Computed values

## geminal-silanol-terminated α-quartz SiO<sub>2</sub>(0001) (9.7 OH nm⁻²), etch step (*O)SiF3 + COF2(g) → *OCOF + SiF4(g) (COF2 breaking the last Si-O back bond; once the site has reacted with 1 HF), 1.44 nm² cell
HSE06-D3(BJ)//r²SCAN+rVV10 with a ωB97M-V cluster correction results
remark: r2SCAN+rVV10 missed its lab check on barriers
activation barrier (from the adsorbed state): 2.97 eV
transition-state energy (relative to the separated reactants): 2.73 eV
reverse barrier (from the adsorbed products): 2.75 eV

## CH<sub>3</sub>CH<sub>2</sub>CH<sub>3</sub> adsorbate on Ir(111)
rev-vdW-DF2 results
remark: this method missed its lab check
adsorption energy (negative if bound): -0.42 eV
formation energy (against CH4(g) and H2(g)): 0.91 eV

## amorphous multicomponent oxide with In, Ga and Zn cations in a mole ratio of 3:2:1, Ga atom (bonded to 5 O; to 6 O without the defect; 2.37 Å from the defect) at an O vacancy holding one H (charge +1; as H on metal; the missing O was bonded to 2 In and 2 Ga; nearest metals In at 2.0 Å, Ga at 2.3 Å, In at 2.3 Å, Ga at 2.4 Å and In at 2.9 Å)
HSE06 on r²SCAN geometries results
remark: such values missed their lab check; a learned potential made the glass
quadrupole coupling C_Q of ⁷¹Ga: -9.6 MHz

## CuS<sub>2</sub> (Pa-3, No. 205), r2SCAN structure
HSE06 + Boltzmann transport with a constant relaxation time results
remark: the same calculation in r2SCAN missed its lab check on Hall coefficients for a constant mean free path
ordinary weak-field Hall coefficient at 295 K (negative if electron-like): 2.69 ×10⁻¹⁰ m³/C

## CCNH<sub>2</sub> adsorbate on Co(0001)
optB88-vdW//rev-vdW-DF2 results
remark: the same calculation in rev-vdW-DF2 missed its lab check
formation energy (against CH4(g), NH3(g) and H2(g)): 2.81 eV

## W on Ga's site with added H near the interface of amorphous Al2O3 on amorphous InGaZnO4, 2.4 Å into the amorphous InGaZnO4 from interface 1
DFT-r2SCAN results
remark: one site in one model; not checked against measurements
passivation reaction energy (negative if exothermic) exchanging atoms with H2 molecules (Fermi level at mid-gap of amorphous InGaZnO4): -1.64 eV

## gas-phase dissociative electron attachment e⁻ + AuMe → Au⁻ + CH3
CCSD(T)//ωB97X-D3(BJ) results
remark: not checked against measurements
thermochemical threshold energy at 0 K: 0.39 eV

## H<sub>2</sub>PO<sub>4</sub>⁻-mediated Zr–O bond scission in the ZrO<sub>2</sub> model cluster Zr(OH)<sub>3</sub>-OZr(OH)<sub>3</sub> in water, 3 further explicit waters, etchant at 1 mol/L, a path on which the metal first binds the new group
ωB97M-V/SMD//B3LYP-D4 results
remark: this method missed its lab check; includes the metal's uptake of water; the metal may hold too few waters; forms with a further bridge, which can be much lower, were left out
electronic energy of the third intermediate relative to the separated reactants (with the bond whole and a new group other than water on the metal): -200.9 kJ/mol
electronic energy of the fourth transition state relative to the separated reactants (Zr-O breaks): -150.5 kJ/mol
electronic energy of the product complex relative to the separated reactants: -154.9 kJ/mol

## pristine (010) facet of Pnma NiSi (smallest lattice constant b), Al atom (in CH3AlCl; bonded to C and Cl, and to Ni and Si of the surface) of reacted AlMe2Cl (split into CH3AlCl (on Ni and Si) and CH3 (on Si)), coverage 0.89 per nm²
r²SCAN ΔSCF on r²SCAN+rVV10 geometries results
remark: its lab check passed, but had no case like this; the thin slab distorts; the surface is metastable, as it has a lower form; its calibration, in a metal, may not carry over; other products may be lower
core-level Al 2p3/2 binding energy (from the Fermi level, calibrated to one measured line): 72.84 eV

## Y/Ta co-substituted Pca2₁ HfO<sub>2</sub> (Y on 3.12% of cation sites, Ta on 3.12% of cation sites), stress-free, one quasi-random Hf30YTaO64 cell, uniform polarization reversal with the polar and spacer layers swapping roles
DFT (LDA) results
remark: not checked against measurements
energy of the reversed state relative to the start, with the dopants left in place: 0.0 meV per formula unit
spontaneous polarization (half the charge switched along c): 56.6 μC/cm²

## gas-phase dissociative ionization e⁻ + Fe(dmbd)(CO)2 → Fe(dmbd)(CO)⁺ + CO + 2 e⁻, dmbd: 2,3-dimethylbutadiene
r²SCAN-D4//ωB97X-D3(BJ) results
remark: not checked against measurements; a ground state's spin is unsure
thermochemical threshold energy at 0 K: 8.23 eV

## gallium-doped wurtzite Al<sub>0.75</sub>Sc<sub>0.25</sub>N (8.33% of cation sites), (0001) film at -2% biaxial strain, one quasi-random Al32Sc12Ga4N48 cell
DFT (LDA) results
remark: not checked against measurements
lattice constant a: 3.140 Å
lattice constant c: 5.078 Å

## amorphous Al<sub>2</sub>O<sub>3</sub> with 7.2 OH per 100 Å² of surface, dichlorodimethylsilane adsorbed, 1.11 nm² cell, gas at 10 Pa
transition-state theory on r²SCAN+rVV10 results
remark: not checked against measurements; one patch of a glass that a learned potential made; the slab has a lower form
log10 of the equilibrium fractional coverage by the intact molecule, ignoring reactions (250 °C): -5.4

## the aqueous cleavage of the Sc-O bond of Sc(OH)F(H2O)-OSc(OH)2(H2O) (a cluster model of Sc2O3) by acid hydrolysis with H3O⁺, 3 further explicit waters, etchant at 1 mol/L, hydrolysis
ωB97M-V/SMD//B3LYP-D4 results
remark: this method missed its lab check; the metal has fewer neighbors than in many solids, so may react far more easily than its film; the metal may hold too few waters; ωB97M-V's barriers on metals are below measured ones; forms with a further bridge, which can be much lower, were left out
Gibbs energy barrier at 25 °C (largest rise from the reactants or any minimum reached first): 60.3 kJ/mol
log10 of the Eyring rate per bond in s⁻¹ (25 °C, 1 mol/L of etchant): 2.2

## elementary step CH<sub>3</sub>CCH* → CH<sub>2</sub>CCH* + H* at the Al/Ir-terminated (110) surface of IrAl
RPBE//rev-vdW-DF2 results
remark: not checked against measurements
reaction energy (each species adsorbed separately): 0.16 eV

## Si–N bond-breaking reaction between OH⁻ and a cluster mimicking silicon nitride (Si(NH<sub>2</sub>)<sub>3</sub>-NH<sub>2</sub>) under aqueous conditions, 3 further explicit waters, etchant at 1 mol/L, associative path
ωB97M-V/SMD//B3LYP-D4 results
remark: this method missed its lab check
electronic energy of the product complex relative to the separated reactants: -100.5 kJ/mol

## clean (100)-oriented TiN surface, reaction [C4H9S]* + MoO2Br2 → Br* + [C4H9S]MoO2Br* at a full inhibitor layer of butanethiol (bound by BuSH → C4H9S* + ½ H2; 5.6 per nm²), less one molecule per cell,, 1.78 nm² cell
r²SCAN+rVV10 results
remark: not checked against measurements; a higher saddle may lie on the way; from a constrained structure, not a true saddle; the reference layer relaxed to a lower form; the top may be a constrained point on the way into the layer
transition-state energy (relative to the separated reactants): -0.28 eV

## AlN (P6<sub>3</sub>mc, No. 186), (0001) I3 (T2) stacking fault
HSE06 on r²SCAN geometries results
remark: not checked against measurements
fault energy: 231 mJ/m²

## Al–F bond scission on Al-terminated Al<sub>3</sub>Ta(110) (*Al(N(CH<sub>3</sub>)<sub>2</sub>)F<sub>2</sub> → *Al(N(CH<sub>3</sub>)<sub>2</sub>)F + *F)
RPBE//rev-vdW-DF2 results
remark: this method puts whole depositions too far uphill
reaction energy (each species adsorbed separately): 0.71 eV

## the aqueous cleavage of the Zr-N bond of Zr(OH)3-NHZr(OH)3 (a cluster model of the oxidised surface of a nitride of Zr) by HF, 3 further explicit waters, etchant at 1 mol/L, a path on which the metal first binds the new group
ωB97M-V/SMD//B3LYP-D4 results
remark: this method missed its lab check; the change with temperature is unreliable; rough, as its top isn't a saddle; the metal has fewer neighbors than in many solids, so may react far more easily than its film; the metal may hold too few waters; ωB97M-V's barriers on metals are below measured ones; forms with a further bridge, which can be much lower, were left out
Gibbs energy barrier at 80 °C (largest rise from the reactants or any minimum reached first): 50.1 kJ/mol
log10 of the Eyring rate per bond in s⁻¹ (80 °C, 1 mol/L of etchant): 5.5

## TaSi<sub>2</sub> (P6<sub>2</sub>22, No. 180), N<sub>i</sub> defect
RPBE results
remark: not checked against measurements
formation energy relative to that of N's most stable site (extreme Ta-rich limit, where a native defect costs no energy): 0.42 eV
formation energy relative to that of N's most stable site (extreme Si-rich limit, where a native defect costs no energy): 0.86 eV
formation energy relative to that of N's most stable site (chemical potentials midway between their two extremes): 0.00 eV

## gas-phase dissociative ionization e⁻ + SiCp → Si⁺ + Cp + 2 e⁻
B2GP-PLYP-D3(BJ)//ωB97X-D3(BJ) results
remark: not checked against measurements
thermochemical threshold energy at 0 K: 11.06 eV

## SiH* → H* + Si* on Ni-terminated δ-Ni<sub>2</sub>Si(100) (b < a < c setting)
r²SCAN+rVV10//rev-vdW-DF2 results
remark: the same calculation in rev-vdW-DF2 missed its lab check
activation barrier from the adsorbed reactant: 0.29 eV

## amorphous oxide of In and Zn in the atomic ratio 1:3, In atom (neighbours O at 2.09, 2.13, 2.14, 2.16 and 2.17 Å; nearest metal Zn at 3.05 Å; 5.27 Å from the defect) at an O vacancy (charge +1; the missing O was bonded to 2 In and 2 Zn; nearest metals In at 1.8 Å, Zn at 2.3 Å, In at 2.6 Å, Zn at 3.2 Å and Zn at 3.3 Å)
LAK on r²SCAN geometries results
remark: not checked against measurements; a learned potential made the glass; it may ionize in a larger cell; the isotropic part lacks core polarization; this form is never the stable one in HSE06
isotropic ¹¹⁵In hyperfine coupling: 60.7 MHz
principal ¹¹⁵In hyperfine value (smallest in size): 58.6 MHz
principal ¹¹⁵In hyperfine value (middle in size): 58.9 MHz
principal ¹¹⁵In hyperfine value (largest in size): 64.5 MHz

## cyclopentadienyl adlayer on Al-terminated Al<sub>3</sub>Ti(110), 1.87 nm² cell
rev-vdW-DF2 results
work function (2.1 per nm²): 4.24 eV
mean Bader charge per adsorbate (2.1 per nm²): -0.77 e
work function (2.7 per nm²): 4.13 eV
mean Bader charge per adsorbate (2.7 per nm²): -0.78 e
work function (3.2 per nm²): 4.18 eV
mean Bader charge per adsorbate (3.2 per nm²): -0.74 e

## bond scission of adsorbed CH<sub>3</sub>C(CH)OH that gives CH<sub>2</sub>C(CH)OH* and H* on ruthenium (0001)
rev-vdW-DF2 results
C-H distance in the transition state (breaking bond): 1.52 Å
magnitude of the transition state's imaginary frequency (rigid slab): 917 cm-1
net Bader charge on the adsorbate in the transition state: -0.43 e
zero-point correction to the forward barrier: -0.15 eV

## gaseous InBr3, name: indium tribromide
binary-encounter-Bethe (BEB) theory on Hartree-Fock orbitals with an ωB97M-V threshold results
remark: not checked against measurements
peak total electron-impact ionization cross section: 15.2 Å²
electron energy at the peak of the ionization cross section: 64 eV

## amorphous In-Ga-Zn oxide (In:Ga:Zn = 4:2:3), O atom (of a hydroxyl; neighbours In at 2.14 Å (which has 6 O), In at 2.20 Å (6 O); H at 0.983 Å; 0.98 Å from the defect) at interstitial H (charge -1; as a hydroxyl; nearest metals Zn at 2.5 Å, In at 2.5 Å, In at 2.5 Å, In at 2.7 Å and Zn at 2.9 Å)
LAK on r²SCAN geometries results
remark: such values missed their lab check; a learned potential made the glass; it may ionize in a larger cell; metals trap two of the electrons, and in HSE06 such forms are almost never as stable as charge +1; the sign means little, as η is near 1
quadrupole coupling C_Q of ¹⁷O: 6.04 MHz
field-gradient asymmetry η: 0.92

## ligand redistribution MoOCl<sub>3</sub>(g) + AlH(CH<sub>3</sub>)<sub>2</sub>(g) → MoH(O)Cl<sub>2</sub>(g) + Al(CH<sub>3</sub>)<sub>2</sub>Cl(g)
collision theory for hard spheres 5 Å across results
remark: not checked against measurements; no saddle was found, and the real rate may be far lower
log10 of an upper bound on the rate constant in cm³ molecule⁻¹ s⁻¹ (100 °C, high-pressure limit): -9.5
log10 of an upper bound on the rate constant in cm³ molecule⁻¹ s⁻¹ (200 °C, high-pressure limit): -9.4
log10 of an upper bound on the rate constant in cm³ molecule⁻¹ s⁻¹ (300 °C, high-pressure limit): -9.4
log10 of an upper bound on the rate constant in cm³ molecule⁻¹ s⁻¹ (400 °C, high-pressure limit): -9.4

## two H trapped at one O vacancy in amorphous In–Ga–Zn–O with an In:Ga:Zn cation ratio of 4:1:1, mean over sites
HSE06 + transition-state theory with r²SCAN prefactors results
remark: a learned potential made the glass; not checked against measurements; in r2SCAN it would probably ionise first at some sites
log10 of the lowest-barrier hop's rate per second (charge 0, H moves among the metals, at 100 °C): 0.9
log10 of the lowest-barrier hop's rate per second (charge 0, H moves among the metals, at 250 °C): 4.3
log10 of the lowest-barrier hop's rate per second (charge 0, H moves among the metals, at 400 °C): 6.2

## GaN, nearest-neighbor F<sub>N</sub>–B<sub>Ga</sub> pair, charge +2, Cs symmetry, local vibrational mode: the 8th highest of 9, in a phonon gap
DFT-r2SCAN results
remark: its lab check passed, but had no case like this
harmonic wavenumber: 425 cm-1
harmonic wavenumber (¹⁰B in place of ¹¹B at the defect's B): 428 cm-1

## (001)-oriented SrRuO<sub>3</sub>/P4mm-BaTiO<sub>3</sub>/SrRuO<sub>3</sub> heterostructure with SrO-terminated electrodes under short-circuit boundary conditions, 21 cation planes thick, ending in TiO2, cubic perovskite SrRuO3 strained to fit the film, abrupt single-domain model
TASK on r²SCAN+rVV10 geometries results
remark: the same calculation in HSE06 missed its lab check
electron barrier (interface that the polarization points away from): 1.40 eV
electron barrier (interface that the polarization points toward): 0.44 eV
hole barrier (interface that the polarization points away from): 1.20 eV
hole barrier (interface that the polarization points toward): 2.17 eV